Calculations on Rb2HfTe3O12 (space group R-3m) (temperature: 300) with Boltzmann equation in r2SCAN yield a r²SCAN-calculated mean κph at room temperature of 2.38 W/m-K, a lattice contribution to the thermal conductivity along the least conducting axis at room temperature, calculated by solving the BTE with the r²SCAN functional of 1.86 W/m-K, a κL anisotropy (max/min) at room temperature from the r²SCAN phonon BTE of 1.42, a mean phonon Γ/ω at room temperature (r2SCAN BTE) of 3.51 % and a proportion of κL due to wave-like phonon tunnelling at room temperature (Boltzmann equation, r2SCAN) of 16.10 %.